Computed values

adsorbed CH$_{2}$C(C)C(C)CH$_{2}$ on Ru(0001); rev-vdW-DF2; closest C(ads)–Ru(surf) contact 1.99 Å; length of the longest C-C bond within the adsorbed species 1.50 Å